Formula	Symmetry	Case	Theory	Remark	Result
Ir(111) surface with a 1/4 ML (2×2) oxygen overlayer in fcc hollow sites	-	F atom (in C4F5; bonded to C; F-C 1.30 Å) of reacted hexafluorobutadiene (split into F (on Ir) and C4F5 (on Ir and O)), coverage 0.98 per nm²	RPBE ΔSCF on r2SCAN+rVV10 geometries	not checked against measurements; other products may be lower	EB(F 1s) plus adsorbate-free surface work function, minus EB of F bonded to C in gaseous C4F6 (F–C 1.31 Å) -2.44 eV
clean m-HfO2(001)	-	F atom (bonded to 2 Hf of the surface; F-surface Hf 2.11 to 2.12 Å) of reacted hexafluorobutadiene (split into C4F4 (on Hf and O) and 2 × F (on Hf)), coverage 0.95 per nm²	PBEsol ΔSCF on r2SCAN+rVV10 geometries	not checked against measurements; the surface is metastable, as it has a lower form; other products may be lower	F 1s CLS relative to the F atom bonded to C in gas-phase C4F6, d(F–C) 1.35 Å -2.98 eV
clean bixbyite In2O3(111) surface	-	F atom (bonded to 2 In of the surface) of reacted SiF4 (split into F3Si (on O) and F (on In)), coverage 0.56 per nm²	HSE06 ΔSCF on r2SCAN+rVV10 geometries	not checked against measurements; other products may be lower	F 1s core-level shift (CLS) from the line of F bound to Si in gas-phase SiF4 -5.99 eV
O-covered W(110) (0.50 ML, threefold sites, 2×1)	-	F atom (in F5Mo; bonded to Mo; F-Mo 1.82 Å) of reacted MoF6 (split into F5Mo (on O and W) and F (on W)), coverage 0.88 per nm²	r2SCAN ΔSCF on r2SCAN+rVV10 geometries	not checked against measurements; other products may be lower	F 1s binding energy shift relative to F bonded to Mo in gas-phase MoF6 (work function of the adsorbate-free surface added) -3.68 eV; F 1s BE shift, initial-state part (adsorbate-free surface WF added, reference: F bonded to Mo in gas-phase MoF6) -0.64 eV; F 1s BE shift due to final-state effects, referenced to F bound to Mo in MoF6 vapor (WF of the adsorbate-free surface added to the BE) -3.04 eV
chlorine-passivated Si(100)-2×1 surface with a single Cl on every dimer atom	-	F atom (in F2Si; bonded to Si; one of 2 alike) of reacted SiF2 (turned into ClF2Si (with Cl from the slab, on Si)), coverage 0.85 per nm²	PBEsol ΔSCF on r2SCAN+rVV10 geometries	not checked against measurements; other products may be lower	F 1s core-level shift (CLS) from the line of F bound to Si in gas-phase SiF2 -1.59 eV
bare θ-TaN(0001), ending in Ta	-	F atom (bonded to 3 Ta of the surface; one of 2 alike) of reacted MoF6 (split into F4Mo (on Ta) and 2 × F (on Ta)), coverage 1.12 per nm²	r2SCAN ΔSCF on r2SCAN+rVV10 geometries	not checked against measurements; the surface is metastable, as it has a lower form; other products may be lower	F 1s binding energy shift relative to F bonded to Mo in gas-phase MoF6 (work function of the adsorbate-free surface added) -2.21 eV; F 1s BE shift, initial-state part (adsorbate-free surface WF added, reference: F bonded to Mo in gas-phase MoF6) 0.44 eV; F 1s BE shift due to final-state effects, referenced to F bound to Mo in MoF6 vapor (WF of the adsorbate-free surface added to the BE) -2.65 eV
hydroxylated monoclinic ZrO2(-111), with 4.5 bridging OH per nm²	-	F atom (bonded to W, and to Zr of the surface; one of 3 alike) of intact adsorbed WF6, coverage 0.75 per nm²	PBEsol ΔSCF on r2SCAN+rVV10 geometries	not checked against measurements; a bond of the surface opens	F 1s core-level shift (CLS) from the line of F bound to W in gas-phase WF6 -3.58 eV
bare Si0.5Ge0.5(100), with buckled dimers (p(2×2))	-	F atom (bonded to Si of the surface; F-surface Si 1.61 Å) of reacted XeF2 (split into Xe (with no bond to the surface) and 2 × F (on Si)), coverage 0.82 per nm²	r2SCAN ΔSCF on r2SCAN+rVV10 geometries	not checked against measurements; one random arrangement of the alloy; other products may be lower	F 1s core-level shift (CLS) from the line of F bound to Xe in gas-phase XeF2 -0.95 eV; initial-state contribution to the fluorine 1s chemical shift from fluorine bonded to xenon in XeF2 vapour 0.43 eV; final-state contribution to the F 1s core-level shift relative to F bonded to Xe in gas-phase XeF2 -1.38 eV
bare MgO(100)	-	F atom (bonded to Mo, and to Mg of the surface; one of 4 alike) of intact adsorbed MoF6, coverage 0.71 per nm²	PBEsol ΔSCF on r2SCAN+rVV10 geometries	not checked against measurements; a bond of the surface opens; less sure, as electrons probably drifted into a level that the hole pulls down	F 1s core-level shift (CLS) from the line of F bound to Mo in gas-phase MoF6 -3.23 eV
4H-SiC	-	pair made of a vanadium-on-Si substitution and interstitial F, 4H polytype, charge 0, on the Si site with 4 C at 1.89 to 1.90 Å, atom: F with 2 Si at 1.88 Å, 1 V at 1.90 Å and 6 C at 2.26 to 2.31 Å, part of the defect	HSE06 ΔSCF on r2SCAN geometries	such values missed their lab check, which had only other elements	F 1s core-level binding energy shift relative to substitutional F on the C site in charge state +1 -2.28 eV
pristine aluminum (111) substrate	-	F atom (bonded to Al of the surface) of the adsorbed product of the step WF6 → WF5* + F*, coverage 0.91 per nm²	r2SCAN ΔSCF on r2SCAN+rVV10 geometries	not checked against measurements; the product may have lower forms	F 1s binding energy shift relative to F bonded to W in gas-phase WF6 (work function of the adsorbate-free surface added) -5.67 eV; F 1s BE shift, initial-state part (adsorbate-free surface WF added, reference: F bonded to W in gas-phase WF6) -3.57 eV; F 1s BE shift due to final-state effects, referenced to F bound to W in WF6 vapor (WF of the adsorbate-free surface added to the BE) -2.10 eV
tetragonal SrTiO3	I4/mcm	F on O's site next to a vacancy of Ti, charge -3, on the O site with 2 Ti at 1.96 Å and 4 Sr at 2.67 to 2.85 Å, atom: F with 1 Ti at 2.03 Å and 4 Sr at 2.54 to 2.79 Å, part of the defect	r2SCAN ΔSCF	such values missed their lab check, which had only other elements	F 1s core-level binding energy shift relative to substitutional F on the O site in charge state +1 -0.90 eV; F 1s initial-state CLS vs. F_O (q = +1) -0.90 eV; final-state relaxation contribution to the F 1s BE shift (reference: F on the O sublattice at charge +1) 0.00 eV
clean (101)-oriented anatase-type TiO2 surface	-	F atom (bonded to Ti of the surface) of reacted SiF4 (split into F3Si (on O and Ti) and F (on Ti)), coverage 0.86 per nm²	PBEsol ΔSCF on r2SCAN+rVV10 geometries	not checked against measurements; other products may be lower	F 1s core-level shift (CLS) from the line of F bound to Si in gas-phase SiF4 -5.18 eV
TiN(111) with a mixed O/OH termination (O:OH = 2:1) filling all sites of the next N layer	-	F atom (bonded to C; one of 2 alike) of intact adsorbed CF2, coverage 1.08 per nm²	RPBE ΔSCF on r2SCAN+rVV10 geometries	not checked against measurements; an idealized termination; at best metastable, as a reacted form is lower	F 1s binding energy shift relative to F bonded to C in gas-phase CF2 (work function of the adsorbate-free surface added) -5.25 eV